First-principles data

Within DFT-r2SCAN, K2W2O7 (space group P21/c) is found to have an elastic constant C11 of 156 GPa, an elastic constant C12 of 26.7 GPa, an elastic constant C13 of 61.2 GPa, an elastic constant C22 of 61.5 GPa, an elastic constant C23 of 31.0 GPa and an elastic constant C33 of 157 GPa.

Within DFT-r2SCAN, orthorhombic Ag2Ca3In (space group No. 65) is found to have an elastic constant C11 of 79.0 GPa, an elastic constant C12 of 14.0 GPa, an elastic constant C13 of 27.2 GPa, an elastic constant C22 of 79.3 GPa, an elastic constant C23 of 28.7 GPa and an elastic constant C33 of 61.4 GPa.

trigonal As4HfTi3 (space group No. 156) was studied in DFT-r2SCAN, where its elastic constant C11 equals 198 GPa, its elastic constant C12 equals 80.1 GPa, its elastic constant C13 equals 94.3 GPa, its elastic constant C33 equals 218 GPa, its elastic constant C44 equals 120 GPa and its elastic constant C14 equals -2.8 GPa.

Within DFT-r2SCAN, tetragonal Au4Nb (space group No. 139) is found to have an elastic constant C11 of 197 GPa, an elastic constant C12 of 128 GPa, an elastic constant C13 of 156 GPa, an elastic constant C33 of 185 GPa, an elastic constant C44 of 45.1 GPa and an elastic constant C66 of 29.4 GPa.

rhombohedral S6Sc3Sn (space group No. 148) was studied in DFT-r2SCAN, where its elastic constant C15 equals 4.1 GPa.

Within r²SCAN+rVV10, triclinic BaHfSe3 (space group No. 2) is found to have an elastic constant C44 of 19.1 GPa, an elastic constant C55 of 23.0 GPa, an elastic constant C66 of 3.1 GPa, an elastic constant C14 of 2.0 GPa, an elastic constant C15 of -20.4 GPa and an elastic constant C16 of 0.2 GPa.

Within r²SCAN+rVV10, monoclinic AuI3Rb (space group No. 12) is found to have an elastic constant C44 of 6.6 GPa, an elastic constant C55 of 9.2 GPa, an elastic constant C66 of 5.0 GPa, an elastic constant C15 of 2.7 GPa, an elastic constant C25 of -6.2 GPa and an elastic constant C35 of -0.2 GPa.

Within r²SCAN+U+rVV10, tetragonal I3OW (space group No. 136) is found to have an elastic constant C11 of 26.3 GPa, an elastic constant C12 of 9.6 GPa, an elastic constant C13 of 5.4 GPa, an elastic constant C33 of 280 GPa, an elastic constant C44 of 10.9 GPa and an elastic constant C66 of 10.6 GPa.

tetragonal As2LaNi (space group No. 119) was studied in DFT-r2SCAN, where its elastic constant C11 equals 171 GPa, its elastic constant C12 equals 73.6 GPa, its elastic constant C13 equals 62.2 GPa, its elastic constant C33 equals 157 GPa, its elastic constant C44 equals 66.6 GPa and its elastic constant C66 equals 69.3 GPa.

tetragonal Ag4GeMg5 (space group No. 123) was studied in DFT-r2SCAN, where its elastic constant C11 equals 82.0 GPa, its elastic constant C12 equals 63.6 GPa, its elastic constant C13 equals 59.8 GPa, its elastic constant C33 equals 83.8 GPa, its elastic constant C44 equals 46.8 GPa and its elastic constant C66 equals 45.8 GPa.

monoclinic IrPt6Zn (space group No. 12) was studied in DFT-r2SCAN, where its elastic constant C46 equals -0.5 GPa.

Within DFT-r2SCAN, Sc3P2Se (space group P63/mmc) is found to have an elastic constant C11 of 180 GPa, an elastic constant C12 of 53.8 GPa, an elastic constant C13 of 58.2 GPa, an elastic constant C33 of 180 GPa and an elastic constant C44 of 77.2 GPa.